DFT results

With r2SCAN+rVV10, we obtain for a C atom (in C2H4; bonded to 2 H and C, and to Si of the surface; one of 2 alike) of reacted C2H4 (inserted into a surface Si-Si bond) on Si(100)-(2×1), with one NH2 and one H on each dimer, and every NH2 on the same side of the row (coverage 0.85 per nm²) (remark: other products may be lower) a C–H bond length of 1.10 angstrom, a r(C-C) of 1.53 angstrom, a d(C–Si_surf) of 1.90 angstrom and a perpendicular height above the outermost heavy atom of the adsorbate-free substrate of -0.1 angstrom. With r2SCAN+rVV10, we obtain for a C atom (in a molecule with no bond to the surface; bonded to H, 2 C and Ir; C-C 1.43 Å, C-Ir 2.27 Å; one of 4 alike) of intact adsorbed (1,5-cyclooctadiene)(ethylcyclopentadienyl)iridium on α-cristobalite SiO2(101) with 4.9 single silanols per nm² (coverage 0.61 per nm²) a C–H bond length of 1.08 angstrom and a perpendicular height above the outermost heavy atom of the adsorbate-free substrate of 1.5 angstrom. Calculations on a C atom (bonded to H, O and 2 C) of intact adsorbed AlMe2(OiPr) on adsorbate-free Cu (111) facet (coverage 0.67 per nm²) with r2SCAN+rVV10 yield a C–H bond length of 1.10 angstrom, a C–O bond length of 1.43 angstrom, a r(C-C) of 1.51 angstrom and a perpendicular height above the outermost heavy atom of the adsorbate-free substrate of 3.3 angstrom. Calculations on a C atom (bonded to 2 H, C and P) of intact adsorbed BuPO3H2 on adsorbate-free Mo (110) facet (coverage 0.65 per nm²) with r2SCAN+rVV10 yield a C–H bond length of 1.09 angstrom, a r(C-C) of 1.54 angstrom, a C–P bond length of 1.77 angstrom and a perpendicular height above the outermost heavy atom of the adsorbate-free substrate of 4.5 angstrom. With r2SCAN+rVV10, we obtain for a C atom (bonded to 3 H and Al; C-Al 1.99 Å) of intact adsorbed AlMe3 on bare monoclinic HfO2(-111) (coverage 0.76 per nm²) a C–H bond length of 1.10 angstrom and a perpendicular height above the outermost heavy atom of the adsorbate-free substrate of 1.8 angstrom. Calculations on a C atom (bonded to 3 H and C; 3.8 Å above the adsorbate-free surface's top heavy atom; one of 2 alike) of intact adsorbed SiH2(NEt2)2 on clean (010)-oriented NiSi surface (Pnma convention, b shorter than a and c) (coverage 0.44 per nm²) with r2SCAN+rVV10 (remark: the thin slab distorts; the surface is metastable, as it has a lower form) yield a C–H bond length of 1.09 angstrom and a r(C-C) of 1.52 angstrom. With r2SCAN+rVV10, we obtain for a C atom (in C2H5S; bonded to 3 H and C) of reacted EtSH (split into C2H5S (on Y) and H (on O)) on hydroxylated cubic bixbyite Y₂O₃(111) (3.1 bridging OH/nm²) (coverage 0.52 per nm²) (remark: other products may be lower) a C–H bond length of 1.09 angstrom, a r(C-C) of 1.52 angstrom and a perpendicular height above the outermost heavy atom of the adsorbate-free substrate of 2.2 angstrom. Calculations on a C atom (bonded to 3 H and Si; C-Si 1.86 Å) of intact adsorbed SiMe3Cl on clean (101̄0) surface of β-Si₃N₄ (coverage 0.76 per nm²) with r2SCAN+rVV10 (remark: at best metastable, as a reacted form is lower) yield a C–H bond length of 1.09 angstrom and a perpendicular height above the outermost heavy atom of the adsorbate-free substrate of 5.2 angstrom. With r2SCAN+rVV10, we obtain for a C atom (in C2H8NSi; bonded to 3 H and N; one of 2 alike) of reacted SiH3(NMe2) (split into C2H8NSi (on Al and N) and H (on Al)) on bare AlN(10-10) (coverage 1.08 per nm²) (remark: other products may be lower) a C–H bond length of 1.09 angstrom, a C–N bond length of 1.49 angstrom and a perpendicular height above the outermost heavy atom of the adsorbate-free substrate of 2.5 angstrom. Calculations on a C atom (bonded to 3 H and N; one of 4 alike) of intact adsorbed W(NtBu)2(NMe2)2 on adsorbate-free Ru (0001) facet (coverage 0.63 per nm²) with r2SCAN+rVV10 (remark: partly dissociated, with a bond stretched by over 18%; at best metastable, as a reacted form is lower) yield a C–H bond length of 1.10 angstrom, a C–N bond length of 1.45 angstrom and a perpendicular height above the outermost heavy atom of the adsorbate-free substrate of 3.3 angstrom. With r2SCAN+rVV10, we obtain for a C atom (in C2H5Zn; bonded to 2 H, C and Zn) of the adsorbed product of the step ZnEt2 → ZnEt* + Et* on adsorbate-free Pt (111) facet (coverage 0.94 per nm²) (remark: the program warned about the relaxation's electronic state; the product may have lower forms) a C–H bond length of 1.09 angstrom, a r(C-C) of 1.52 angstrom, a C–Zn bond length of 1.95 angstrom and a perpendicular height above the outermost heavy atom of the adsorbate-free substrate of 3.9 angstrom. With r2SCAN+rVV10, we obtain for a C atom (bonded to H and 2 C, and to Ru of the surface; one of 4 alike) of intact adsorbed MgCp2 on bare RuAl (110) substrate (coverage 1.00 per nm²) (remark: partly dissociated, with a bond stretched by over 18%; at best metastable, as a reacted form is lower) a C–H bond length of 1.11 angstrom, a lower end of the C–C bond-length range of 1.40 angstrom, an upper end of the C–C bond-length range of 1.44 angstrom, a d(C–Ru_surf) of 2.42 angstrom and a perpendicular height above the outermost heavy atom of the adsorbate-free substrate of 2.4 angstrom.